Simulation summary

Q: What does r²SCAN (VASP) give for Hf_Ge at the ISF on the (111) plane in Ge (space group Fd-3m) (charge state 0)?
A: The relaxation volume far from the fault is 14.1 Å^3.

Task: estimate the r²SCAN result for the silicon–vacancy complex (Si_La–V_O) in A-La2O3 (lowest-energy structure taken separately for each charge) (remark: not checked against measurements).
Answer: V_rel (q = +3, E_F = VBM) 1.2 Å^3, V_rel (q = +3, E_F = CBM) 2.1 Å^3, rate of change of the formation energy with equibiaxial tensile strain in (001), charge +3, Fermi level at the top of the valence band 306 meV/%, strain derivative of the defect formation energy for uniaxial stress along [100] (tensile strain positive), charge state +3, E_F at the VBM, minimum over defect orientations -7 meV/% and max ∂E_form/∂ε for [100] uniaxial stress, tension positive, maximum taken over orientations, charge state q = +3, ε_F = VBM 98 meV/%

Task: estimate the DD-r²SCAN result for rhodium at an interstitial site in diamond cubic Si (space group Fd-3m) (lowest-energy structure taken separately for each charge).
Answer: V_rel (q = +1, E_F = VBM) 4.7 Å^3, V_rel (q = +1, E_F = CBM) 2.0 Å^3, rate of change of the formation energy with equibiaxial tensile strain in (001), charge +1, Fermi level at the top of the valence band -37 meV/% and rate of change of formation energy with axial tensile strain, stress applied along [110] only, charge +1, electron chemical potential at the valence band maximum -17 meV/%

Q: What does DD-r²SCAN give for molybdenum replacing gallium in monoclinic Ga2O3 (lowest-energy structure taken separately for each charge) (remark: not checked against measurements)?
A: The V_rel (q = +1, E_F = VBM) is 5.0 Å^3 and the V_rel (q = +1, E_F = CBM) is 12.2 Å^3.